Calculations on the band of the Si-O stretch of O bonded to Mo and Si (mixed with the antisymmetric Mo-O stretch of O bonded to Mo and Si; one mode per cell) at the reacting site after the step O-H* + O-MoOCl3* → (O)2MoOCl2* + HCl (earlier: MoOCl4 binds at O-H and loses Cl as HCl) on amorphous SiO₂ with 4.1 OH/nm² (A_cell = 1.5 nm²) with r²SCAN+rVV10 (remark: not checked against measurements; one small patch, and a learned potential made the glass; the product may have lower forms) yield an infrared intensity I⊥ (per cell, field perpendicular to the surface plane) of 2.5 km/mol. Calculations on an intermediate of the gas-phase insertion ZrF4 + SiF2 → Zr(SiF3)F3 (singlet, with both the old and the new bonds) with r²SCAN-D4//ωB97X-D3(BJ) (remark: not checked against measurements) yield a ΔH(298 K) relative to separated reactants of -82.1 kJ/mol. Calculations on gaseous HfFCl (name: chlorofluorohafnium) with binary-encounter-Bethe (BEB) theory on G0W0 levels//ωB97X-D3(BJ) (remark: not checked against measurements) yield a Maxwell-averaged electron ionisation rate coefficient ⟨σv⟩ at Te = 2 eV of 7.6e-16 m³/s, a Maxwell-averaged electron ionisation rate coefficient ⟨σv⟩ at Te = 3 eV of 4.1e-15 m³/s, a Maxwell-averaged electron ionisation rate coefficient ⟨σv⟩ at Te = 5 eV of 2e-14 m³/s and a Maxwell-averaged electron ionisation rate coefficient ⟨σv⟩ at Te = 10 eV of 8.1e-14 m³/s. Calculations on the vapor-phase conversion of MoH(O)₂F and SiH₄ into MoH₂(O)₂ and SiH₃F by exchange of ligands with transition-state theory with Eckart tunneling on r²SCAN-D4//ωB97X-D3(BJ) (remark: not checked against measurements) yield a log₁₀[k∞(100 °C)/(cm³ molec⁻¹ s⁻¹)] of -22.4, a log₁₀[k∞(200 °C)/(cm³ molec⁻¹ s⁻¹)] of -20.5, a log₁₀[k∞(300 °C)/(cm³ molec⁻¹ s⁻¹)] of -19.2 and a log₁₀[k∞(400 °C)/(cm³ molec⁻¹ s⁻¹)] of -18.3. Calculations on interstitial H (charge -1) in amorphous multicomponent oxide with In, Ga and Zn cations in a mole ratio of 3:2:1 with r2SCAN meta-GGA (remark: not checked against measurements; a learned potential made the glass; without the cell's charged background, about 0.2 eV higher per unit of positive charge; with the core hole its sign may differ; some sites aren't minima in HSE06; some sites include a lasting rearrangement of the glass; most sites probably have a lower form) yield an initial-state ΔEB(O 1s) (mean for the defect's O neighbors within 4 Å, referenced to the same atoms in the defect-free cell, averaged over 32 sites) of -0.10 eV, a ΔBE(O 1s) (initial state, with defect minus without for the same atoms, mean over O at r ≤ 4 Å from the defect, min over 32 sites) of -0.20 eV and a highest of 32 per-site averages of the initial-state O 1s XPS binding energy shift for oxygen within 4 Å of the defect, with respect to the same atoms in its absence of 0.05 eV. With HSE06 hybrid DFT, we obtain for silicon at the indium position (SiIn) in Al₃InAs₄ in P-43m (ordered phase of the alloy) a nearest-neighbour Si–As distance, charge state +1 of 2.40 Å, a magnitude of the Si displacement from its lattice site for defect charge +1 of 0.02 Å, a nearest-neighbour Si–As distance, charge state -1 of 2.41 Å and a magnitude of the Si displacement from its lattice site for defect charge -1 of 1.36 Å. Calculations on the yttrium-nitrogen pair (Y_Al–Nᵢ) in 2H-aluminum nitride (charge 0, spin 1/2, about Cs symmetry, nucleus: Al with 5 N at 1.88 to 1.91 Å, 1.9 Å from the atom with the most spin) with HSE06 hybrid DFT (remark: the isotropic part lacks core polarization) yield a principal ²⁷Al hyperfine coupling of smallest magnitude of -9.83 MHz, a principal ²⁷Al hyperfine coupling of second-largest magnitude of -12.8 MHz and an aluminum-27 A-tensor principal value with the largest magnitude of -12.8 MHz. Calculations on gaseous La(OAc)3 (name: tris(acetato)lanthanum) with G0W0@ωB97X-D3(BJ)//ωB97X-D3(BJ) (remark: not checked against measurements) yield an electron binding energy of occupied level 13, numbered downward from the highest with degenerate levels taken together of 25.7 eV, an electron binding energy of occupied level 14, numbered downward from the highest with degenerate levels taken together of 30.2 eV and an electron binding energy of occupied level 15, numbered downward from the highest with degenerate levels taken together of 33.2 eV.